Computed values

DFT (r2SCAN) predicts that Li2N2Si in I-42d has a formation enthalpy of -1.1 eV per atom.

DFT (r2SCAN) predicts that Ti2GaSnC in R3m has a formation enthalpy of -0.6 eV per atom.

hybrid DFT (HSE06) gives Mg3HfSn4I18 in C2 a formation enthalpy of -0.8 eV per atom.

r²SCAN+rVV10 gives Ba5La3Sb6 in P1 a formation enthalpy of -1.4 eV per atom.

hybrid DFT (HSE06) gives Al11BLa12O48Sc8 in I-4 a formation enthalpy of -3.5 eV per atom.

DFT (r2SCAN) gives Cs2H6KY in P21 a formation enthalpy of -0.4 eV per atom.

r²SCAN+U+rVV10 predicts that CuO2 (copper dioxide) in Pbca has a formation enthalpy of -0.4 eV per atom.

r²SCANh predicts that Cd6Cs4OS7 in P1 has a formation enthalpy of -1.1 eV per atom.

DFT (r2SCAN) gives BCTi2 in Pmma a formation enthalpy of -0.9 eV per atom.

DFT (r2SCAN) predicts that As4KSc5Te2 in P-3m1 has a formation enthalpy of -1.5 eV per atom.

r²SCAN+U predicts that SrMnO4 (strontium manganate(VI)) in P21/c has a formation enthalpy of -2.0 eV per atom.

DFT (r2SCAN) gives CoSiW4 in P4/mcc a formation enthalpy of -0.1 eV per atom.